Simulation summary

[r²SCAN] VCr3W2 [Amm2]: average DOS within approximately ±0.4 eV of the Fermi level = 0.509 states/eV per atom, frequency of the highest optical mode at Γ in the computed cell = 366.4 1/cm, formation energy referenced to the I4/mmm phases of V₂W and Cr₂W = -42.85 meV/atom